Computed values

CaLa2F8 (calcium lanthanum fluoride) in C2/m
functional: r2SCAN
elastic constant C11: 121 GPa
elastic constant C12: 67.9 GPa
elastic constant C13: 43.9 GPa
elastic constant C22: 200 GPa
elastic constant C23: 94.9 GPa
elastic constant C33: 126 GPa

Si2BP in I-42d
functional: r2SCAN
elastic constant C11: 235 GPa
elastic constant C12: 71.5 GPa
elastic constant C13: 70.9 GPa
elastic constant C33: 233 GPa
elastic constant C44: 125 GPa
elastic constant C66: 126 GPa

intermetallic Mg4Pd3Cu in R-3m
functional: r2SCAN
elastic constant C11: 162 GPa
elastic constant C12: 71.4 GPa
elastic constant C13: 54.9 GPa
elastic constant C33: 178 GPa
elastic constant C44: 27.8 GPa
elastic constant C14: -23.8 GPa

MgFeV(P2O7)2 in P1
functional: r2SCAN+U
elastic constant C45: 6.8 GPa
elastic constant C46: 11.2 GPa
elastic constant C56: 11.9 GPa